Simulation summary

When ZrNBr (space group R-3m) is calculated with HSE06+D3(BJ), the calculated band gap is 2.4 eV.
When MgAg2SnS4 (space group P-42m) is calculated with evGW@r²SCAN, the calculated band gap is 2.0 eV.
When ZrTiS2Se2 (space group C2/m) (at the lattice parameters of HfZrS2Se2) is calculated with HSE06+D3(BJ), the calculated band gap is 0.8 eV.
We ran DFT (r2SCAN) on GaRe5 (space group Cmmm) (at the lattice parameters of Mn5Ga) and found that its calculated band gap is 0.0 eV.
When SnMg3Si2O8 (space group C2/m) (biaxial ε_∥ = -2%, (100) plane) is calculated with DD-RSH-CAM, the calculated band gap is 4.3 eV.
We ran hybrid DFT (HSE06) on CoLa2N3 (space group Immm) and found that its calculated band gap is 0.0 eV.
We ran optB88-vdW on BiOF (space group R-3m) ([1-100], [0001] shear strain component = +4.5%) and found that its calculated band gap is 3.1 eV. In experiments on unstrained BiOF (P4/nmm), the band gap is 3.64 eV.
We ran r²SCAN+D3(BJ) on CI4 (space group Cmc21) and found that its calculated band gap is 1.4 eV.
We ran HSE06+D3(BJ) on C3H5AuFAs (space group P21/m) and found that its calculated band gap is 0.0 eV.
When Pt2Li (space group Fd-3m) is calculated with hybrid DFT (HSE06), the calculated band gap is 0.0 eV.
We ran DFT-PBEsol on Nb3B2 (space group P4/mbm) (biaxial ε_∥ = +1.2%, (001) plane) and found that its calculated band gap is 0.0 eV. In experiments on unstrained Nb3B2 (P4/mbm), the band gap is 0 eV (metallic, no gap).
We ran v2-sregTM on RhIrCr6 (space group Pm-3) (biaxial ε_∥ = -1%, (001) plane) and found that its calculated band gap is 0.0 eV.
We ran DFT (LDA) on AuRu4Ta (space group F-43m) (at the lattice parameters of TaFe4Au) and found that its calculated band gap is 0.0 eV.
We ran LC-ωPBE on PbO (space group P63mc) and found that its calculated band gap is 6.5 eV. In the lab, PbO (phase not stated) shows a band gap of 1.9 eV (298 K).
When Bi8PdZnRh2 (space group I4/mmm) is calculated with HSE03, the calculated band gap is 0.0 eV.
We ran DFT-PBEsol on InHOSe (space group P21/m) and found that its calculated band gap is 0.7 eV.